BaCu2GeS4 (P3121) was studied in r²SCAN+rVV10, where its highest principal lattice thermal conductivity (LTC) at room temperature from an r2SCAN phonon BTE calculation equals 2.18 W m-1 K-1. Within DFT-r2SCAN, Al$_3$YGe$_3$ (P6$_3$/mmc) is found to have a highest zone-centre vibrational wavenumber excluding the longitudinal-optical (LO) shift of 413 1/cm and a min. optical phonon freq. of -161 1/cm. Al2Si2O7 (C2/c) was studied in r²SCAN+rVV10, where its highest principal lattice thermal conductivity (LTC) at room temperature from an r2SCAN phonon BTE calculation equals 23.03 W m-1 K-1 and its gain in phonon thermal conductivity at room temperature on removing isotope scattering (r2SCAN with a dispersion correction) equals 0.27 %. AlMg$_2$AgTe$_4$ (I$\bar{4}$) was studied in DD-RSH-CAM with spin-orbit coupling, where its theoretical band-gap energy equals 2.73 eV. YCoNi (Imma) was studied in DFT-r2SCAN, where its E$_{form}$ equals -0.20 eV/atom. Within r²SCAN+rVV10, BiCuPtS3 (P212121) is found to have a bulk elastic modulus of 79 GPa. Pb$_2$Ag$_3$Cl$_7$ (Cm) was studied in r²SCAN, static, by perturbation theory, where its powder-averaged static SHG coefficient equals 1.26 pm/V and its maximum static SHG coefficient for parallel polarizations equals 2.34 pm/V. Within DFT-r2SCAN, the (111) surface of Fe6RhSi (P4/mmm) is found to have a surface energy γ of 2.37 J/m2.